Task: estimate the rev-vdW-DF2 result for an adlayer of tmeda on Ni/Si-terminated NiSi(111) (1.16 nm² cell, tmeda: tetramethylethylenediamine).
Answer: work function (0.9 per nm²) 3.00 eV, mean Bader charge per adsorbate (0.9 per nm²) -0.02 e, work function (1.7 per nm²) 2.88 eV, mean Bader charge per adsorbate (1.7 per nm²) -0.06 e, work function (2.6 per nm²) 2.14 eV and mean Bader charge per adsorbate (2.6 per nm²) -0.06 e

Q: What does PBE0-D3(BJ) give for the gas-phase reaction SiEt2 → SiEt + Et?
A: The bond dissociation enthalpy at 298 K is 281.9 kJ/mol and the reaction entropy at 298 K and 1 bar is 184 J/(mol K).

Task: estimate the PBE0-D3(BJ)//ωB97X-D3(BJ) result for the gas-phase dissociation SnCl3(OMe) → SnCl2(OMe) + Cl (remark: not checked against measurements).
Answer: bond dissociation energy at 0 K 3.50 eV

Task: estimate the DFT (LDA) result for vacancy-compensated ZrO2:Y (space group Pca21, 6.25 at.% Y on a cation basis, 1.56% of O sites empty, dopants filling neighboring cation planes ⊥ c in turn) (zero stress, Zr30Y2O63 supercell, lowest-energy unconstrained polarization switching path found for 32 formula units) (remark: not checked against measurements).
Answer: switching barrier 12.2 meV per formula unit

Task: estimate the DFT-r2SCAN result for t-phase ZrO2 (space group P42/nmc) with 6.25 cation% Ge (epitaxially strained to the (001) plane of the polar phase at +1% biaxial strain, in its own lowest-energy orientation, single Zr30Ge2O64 SQS) (remark: not checked against measurements; the tetragonal cell is distorted, and is tetragonal only on average).
Answer: shortest edge of the pseudocubic cell 5.067 Å, middle edge of the pseudocubic cell 5.104 Å and longest edge of the pseudocubic cell 5.372 Å

Task: estimate the PBE0-D3(BJ)/SMD//B3LYP-D4 result for Si-N bond breaking by aqueous NH4⁺/HF2⁻ etchant in the Si nitride model cluster Si(NHSiH3)2F-NHSiH3 (with 3 extra water molecules treated explicitly, 1 mol L⁻¹ preassembled etchant, via an associative pathway) (remark: this method missed its lab check).
Answer: Gibbs energy of the reactant complex relative to the separated reactants (25 °C) 26.7 kJ/mol, Gibbs energy of the first transition state relative to the separated reactants (Si-F forms, 25 °C) 50.8 kJ/mol, Gibbs energy of the first intermediate relative to the separated reactants (adduct, 25 °C) 23.7 kJ/mol, Gibbs energy of the second transition state relative to the separated reactants (2 H transfers, 25 °C) 30.3 kJ/mol, Gibbs energy of the second intermediate relative to the separated reactants (adduct, 25 °C) 6.4 kJ/mol and Gibbs energy of the third transition state relative to the separated reactants (Si-N breaks, 25 °C) 28.0 kJ/mol

Task: estimate the ωB97M-V//PBE0-D3(BJ) result for the gas-phase reaction Ni(CO)3(NH3) → Ni(CO)3 + NH3 (remark: this method missed its lab check).
Answer: bond dissociation enthalpy at 298 K 53.3 kJ/mol, Gibbs energy of reaction at 298 K and 1 bar 13 kJ/mol, Gibbs energy of reaction at 500 K and 1 bar -16 kJ/mol and Gibbs energy of reaction at 700 K and 1 bar -44 kJ/mol

Q: What does rev-vdW-DF2 on r²SCAN+rVV10 geometries give for one He atom in TiO2 (amorphous) (min.-energy site, 1 cell, d(center–nearest atom) = 2.32 Å in pristine glass, min. contact d(He···O) = 2.40 Å) (remark: not checked against measurements; a learned potential made the glass)?
A: The solution energy (from the free gas, negative if bound) is 0.20 eV.

Task: estimate the DFT-PBEsol result for polar orthorhombic (Pca21) ZrO2 with In on 6.25% of the cation sites and compensating vacancies on 1.56% of the O sites ((001) film at +2% biaxial strain, one quasi-random Zr30In2O63 cell, single domain, axis 1 the long one and 3 along the polarization as counted from fluorite) (remark: not checked against measurements).
Answer: elastic constant C44 72 GPa, elastic constant C55 59 GPa and elastic constant C66 86 GPa

Task: estimate the DFT-r2SCAN result for the point defect Ta_Si in α-Si3N4 (substitutional on Wyckoff letter c (multiplicity 6), nitrogen coordination number 4, mean neighbour distance 1.74 Å).
Answer: distance from the Ta atom to its nearest neighbour, N (charge +1) 1.92 Å, displacement of the Ta atom from the lattice site (charge +1) 0.11 Å, distance from the Ta atom to its nearest neighbour, N (charge 0) 1.96 Å, displacement of the Ta atom from the lattice site (charge 0) 0.15 Å, distance from the Ta atom to its nearest neighbour, N (charge -1) 2.00 Å and displacement of the Ta atom from the lattice site (charge -1) 0.31 Å

Task: estimate the PBEsol ΔSCF on r²SCAN geometries result for Cl_O-H_i in m-ZrO2 (charge +2, on the O site with 3 Zr at 2.05 to 2.16 Å, atom: O with 1 H at 0.98 Å, 3 Zr at 2.25 to 2.28 Å, 2 O at 2.57 to 2.72 Å and 1 Cl at 2.64 Å, 1.0 Å from the defect) (remark: such values missed their lab check).
Answer: core-level O 1s binding-energy shift (relative to the same site in the perfect crystal) 2.17 eV and core-level O 1s binding-energy shift (relative to the mean over O's sites in the perfect crystal) 1.95 eV

Task: estimate the CCSD(T)//ωB97X-D3(BJ) result for gaseous SeMe(NCO) (name: (isocyanato)(methyl)selenium) (remark: not checked against measurements).
Answer: vertical ionization energy 8.74 eV, adiabatic ionization energy 8.57 eV, adiabatic electron affinity 1.31 eV and anion vertical detachment energy 3.13 eV

Task: estimate the ωB97X-D3(BJ) result for gaseous GaH2(NH3)⁻ (singlet, in loosely held pieces, anion of: amminedihydridogallium).
Answer: shortest Ga-H distance 1.711 Å and Ga-N distance 3.130 Å

Q: What does TASK give for V_O defect in the interface region of a-SiO2 on a-InGaZnO4 (mixed Ga/In coordination (1 Ga, 2 In), 1.3 Å inside a-InGaZnO4 from interface 1) (remark: one site in one model; one charge is only metastable; the glass itself may hold the carrier; not converged with the cell's size; a lower structure may be missing; the same calculation in HSE06 missed its lab check)?
A: The transition level above valence band of amorphous InGaZnO4 (+2/+1) is 2.53 eV.

Task: estimate the scalar-relativistic MP2 result for a two-atom system of uncharged Ni and Nb in free space (lowest-lying state found, central collision (b = 0), energy in the centre-of-mass frame) (remark: not checked against measurements; less sure, as one determinant describes the pair poorly).
Answer: distance of closest approach (at 100 eV) 1.007 Å and distance of closest approach (at 300 eV) 0.801 Å

Task: estimate the DFT-r2SCAN result for a Ga atom (bonded to 4 O; 3.76 Å from the defect) at an O vacancy holding one H (charge +1; as H on metal; the missing O was bonded to 2 Ga and 1 Zn; nearest metals Zn at 1.9 Å, Ga at 2.1 Å, Ga at 2.2 Å, Ga at 3.2 Å and Zn at 3.2 Å) in amorphous GaZnO_x (Ga/Zn = 1/1) (remark: not checked against measurements; a learned potential made the glass; without the cell's charged background, about 0.2 eV higher per unit of positive charge; with the core hole its sign may differ).
Answer: initial-state Ga 1s binding-energy shift (relative to its element's mean in the defect-free film) 0.18 eV and initial-state Ga 1s binding-energy shift (relative to the same atom without the defect) -0.17 eV

When ZrBe2 (P6/mmm) is measured, a = 3.82, c = 3.24 Å (AlB2 type, X-ray diffraction).
Task: estimate the DFT-r2SCAN result for ZrBe2 (No. 191) (remark: the lattice has imaginary phonons at 295 K in one or more functionals).
Answer: lattice constant a 3.8155 Å and lattice constant c 3.2484 Å

Task: estimate the ωB97M-V/C-PCM//B3LYP-D4 result for hydrolytic B-O cleavage of B(OH)2-OSi(OH)3 (a cluster representing borosilicate glass) by liquid water (neat H₂O, associative path, 3 added explicit H₂O) (remark: this method missed its lab check; the change with temperature is unreliable).
Answer: log10 of the Eyring rate per bond in s⁻¹ (80 °C, in pure water) 2.6 and log10 of the Eyring rate per bond in s⁻¹ (160 °C, in pure water) 2.7

Task: estimate the rev-vdW-DF2 on r²SCAN+rVV10 geometries result for the reaction Si-CH3 + CH3OH → Si-OCH3 + CH4 of one molecule with one Si-CH3 bond in hydrogenated amorphous silicon carbon nitride (SiCN:H) with 39 at.% H (model composition Si36N22C28H54) (site selected as typical, Si–C distance 1.86 Å, first shell of 3 N and 1 C for the attacked Si, 3 H and 1 Si for the leaving C, Si–C–neighbor angles 109°, 112°, 113°) (remark: barely checked against measurements; the glass is a bond-switching model; probably about 0.2 eV too low, to judge by coupled cluster on molecules).
Answer: transition-state energy (relative to the free gas and the empty glass) 1.71 eV and activation barrier (from the molecule's lowest state beside the bond) 2.28 eV

Q: What does optB88-vdW//rev-vdW-DF2 give for the reaction SiH3SiH2* → SiH3* + SiH2* on Ru/Si-terminated CsCl-type RuSi(110) (remark: not checked against measurements; a bond is so stretched that an adsorbate may be little more than its pieces)?
A: The reaction energy (each species adsorbed separately) is 0.20 eV.

Q: What does r²SCAN+rVV10 give for MoO2Cl2 adsorbed on OH-passivated 4H-SiC(0001) (one Si–OH bond per topmost Si) (A = 0.98 nm² per cell) (remark: on the hexagonally stacked one of this polytype's two terraces)?
A: The shortest distance from the molecule's O to the surface's H is 2.08 Å and the net Bader charge of the adsorbed molecule is 0.00 e.

Q: What does detailed balance with unit sticking on optB88-vdW//rev-vdW-DF2 give for SiCl3OCH(CH3)2/C54-TiSi2(111) (Si-terminated) (remark: the same calculation in rev-vdW-DF2 missed its lab check on binding energies)?
A: The log10 of the desorption rate constant in s⁻¹ (200 °C) is 10.2, the log10 of the desorption rate constant in s⁻¹ (300 °C) is 11.3 and the log10 of the desorption rate constant in s⁻¹ (400 °C) is 12.2.

Task: estimate the ωB97M-V without VV10//ωB97X-D3(BJ) result for gaseous VO(OiPr)3 (name: triisopropoxooxovanadium).
Answer: dipole moment 0.98 D

Task: estimate the DFT-PBEsol result for P segregated at the Σ7 (21-30)[0001] symmetric tilt grain boundary in hcp Ru (A = 0.61 nm² per solute) (remark: the same calculation in r2SCAN missed its lab check).
Answer: segregation energy from a substitutional site in bulk Ru (negative if bound) (most stable site) -2.19 eV